## β-Si3N4(0001) surface terminated with 6.0 NH2 and 6.0 NH per nm², band of the twist of CH2 bonded to two C (mixed with the rock of CH3 bonded to C; bend of CH bonded to two C and Ru; one mode per cell) at the reacting site after the step N-H* + Ru(EtCp)(dmpd) → N-Ru(EtCp)* + Hdmpd (dmpd = 2,4-dimethylpentadienyl), A_cell = 1.5 nm²
rev-vdW-DF2 results
remark: such values missed their lab check in r2SCAN+rVV10; the product may have lower forms
harmonic wavenumber: 1242 cm-1

## hexagonal GaN, manganese incorporated on the gallium sublattice adjacent to lithium incorporated on the gallium sublattice, charge -1, Cs symmetry, local vibrational mode: the 3rd highest of 7, mostly of atoms other than the defect's Li, in a phonon gap
PBEsol at r2SCAN's lattice results
remark: its lab check passed, but had no case like this
harmonic wavenumber: 480 cm-1

## α-cristobalite SiO2(101) with 4.9 single silanols per nm², band of the Si-O stretch of OH bonded to Hf and Si (mixed with the torsion of OH bonded to Si; 2 modes per cell) at the reacting site before the step Hf-O-H* + Hf(NMe2)4 → Hf-O-Hf(NMe2)3* + HNMe2 (earlier: HfCl4 binds at O-H and loses Cl as HCl, then H2O replaces the grafted group's Cl with OH, releasing HCl (three times)), 1.6 nm² cell
PBEsol results
remark: such values missed their lab check in r2SCAN+rVV10
intensity-weighted band centre (harmonic): 846 cm-1

## Si(100)-(2×1), with one OH and one H on each dimer, and every OH on the same side of the row, band of the antisymmetric Hf-Cl stretch of Cl bonded to Hf (one mode per cell) at the reacting site after the step O-H* + O-HfCl3* → (O)2HfCl2* + HCl (earlier: HfCl4 binds at O-H and loses Cl as HCl), 1.2 nm² cell
r2SCAN+rVV10 results
remark: the product may have lower forms
harmonic wavenumber: 389 cm-1
harmonic freq. (deuterated, H → D): 388 cm-1

## amorphous HfO2 with 6.7 OH per nm², loss peak (mostly the O-H stretch of hydrogen-bonded OH bonded to two Hf) in the infrared difference spectrum (after less before, reacting groups only, field normal to the surface, 20 cm-1 line width) of the step O-HfCl3* + H2O → O-HfCl2(OH)* + HCl (earlier: HfCl4 binds at O-H and loses Cl as HCl), 1.2 nm² cell
r2SCAN+rVV10 results
remark: such values missed their lab check in r2SCAN+rVV10; one small patch, and a learned potential made the glass; the product may have lower forms
harmonic wavenumber: 2540 cm-1

## bare Mo(110), band of the antisymmetric deformation of CH3 bonded to C (4 modes per cell) at the reacting site after the step Ru(dmbd)(CO)3 → Ru(dmbd)(CO)2* + CO* (dmbd = 2,3-dimethylbutadiene), 1.1 nm² cell
PBEsol results
remark: such values missed their lab check in r2SCAN+rVV10; the product may have lower forms
intensity-weighted band centre (harmonic): 1406 cm-1

## Si0.5Ge0.5(100)-(2×1), with one H on each dimer atom, band of the N-C stretch of CH2 bonded to C and N (mixed with the N-C stretch of CH3 bonded to N; the higher in wavenumber of 2 such; 3 modes per cell) at the reacting site after the step Si-H* + Hf(NEtMe)4 → Si-Hf(NEtMe)3* + HNEtMe, 1.2 nm² cell
rev-vdW-DF2 results
remark: one random arrangement of the alloy; the product may have lower forms
intensity-weighted band centre (harmonic): 1152 cm-1

## CuAu-type InGaAs2, tellurium incorporated on the arsenic sublattice adjacent to beryllium incorporated on the gallium sublattice, In and Ga in alternate (001) planes (the real alloy is mostly random), charge 0, Cs symmetry, local vibrational mode: the 3rd highest of 3
HSE06 at r2SCAN's lattice results
harmonic mode frequency ω (64-site supercell, Brillouin zone sampled at one point): 375 cm-1

## amorphous InGaZnO4 surface carrying 6.9 × 10¹⁴ OH/cm², band of the antisymmetric Si-O stretch of O bonded to Ga and Si (mixed with the Ga-O stretch of O bonded to Ga and Si; one mode per cell) at the reacting site after the step O-H* + O-SiH2(NHtBu)* → (O)2SiH2* + tBuNH2 (earlier: SiH2(NHtBu)2 binds at O-H and loses NHtBu as tBuNH2), A_cell = 1.2 nm²
PBEsol results
remark: such values missed their lab check in r2SCAN+rVV10; one small patch, and a learned potential made the glass; the product may have lower forms
harmonic wavenumber: 948 cm-1

## hydroxylated α-Al2O3(0001), with 15.3 bridging OH per nm², band of the antisymmetric Al-O stretch of O bonded to two Al and Hf (mixed with the skeletal bend at Al bonded to six O; antisymmetric Al-O stretch of OH bonded to two Al; one mode per cell) at the reacting site after the step O-H* + Hf(OMe)4 → O-Hf(OMe)3* + MeOH, 1.4 nm² cell
PBEsol results
remark: such values missed their lab check in r2SCAN+rVV10; the product may have lower forms; less sure, as it couples to atoms that were held
harmonic wavenumber: 618 cm-1

## 3C-SiC, silicon self-interstitial, 3C polytype, charge 0, C2v symmetry, local vibrational mode: the 2nd highest of 4, mostly of atoms other than the defect's Si
RPBE at r2SCAN's lattice results
remark: may lie within the host's longitudinal optical band
harmonic wavenumber: 981 cm-1

## La2O3(0001) (hexagonal, hydroxylated, 10.0 OH/nm²), band of the O-H stretch of hydrogen-bonded OH bonded to two La (one mode per cell) at the reacting site before the step O-H* + HfCl4 → O-HfCl3* + HCl, A_cell = 1.2 nm²
PBEsol results
remark: such values missed their lab check in r2SCAN+rVV10; one of several forms of this termination
harmonic wavenumber: 3478 cm-1

## HfZrO4 [Pc], N on O's site next to Ti on Hf's site, polar orthorhombic phase, Hf and Zr in alternate (001) planes, charge +3, at a 3-fold site of O, C1 symmetry, local vibrational mode: the only one
RPBE at r2SCAN's lattice results
remark: its lab check passed, but had no case like this
harmonic wavenumber: 922 cm-1

## Rh(111) with no preadsorbed species, band of the twist of NH2 bonded to two Rh (2 modes per cell) at the reacting site after the step N2H4 → NH2* + NH2* (N2H4 dissociates at its N-N bond), A_cell = 1.0 nm²
PBEsol results
remark: such values missed their lab check in r2SCAN+rVV10; the product may have lower forms
intensity-weighted band centre (harmonic): 643 cm-1

## m-ZrO2, calcium incorporated on the zirconium sublattice adjacent to carbon incorporated on the oxygen sublattice, charge -1, at a 3-fold site of O, C1 symmetry, local vibrational mode: the only one, mainly a stretch of O-C
HSE06 at r2SCAN's lattice results
remark: its lab check passed, but had no case like this
harmonic wavenumber: 957 cm-1

## ZB InP, beryllium incorporated on the indium sublattice, charge -1, Td symmetry, local vibrational mode: the 2nd highest of 2, 3-fold degenerate, in a phonon gap
HSE06 at r2SCAN's lattice results
remark: its lab check passed, but had no case like this
harmonic mode frequency ω (64-site supercell, Brillouin zone sampled at one point): 246 cm-1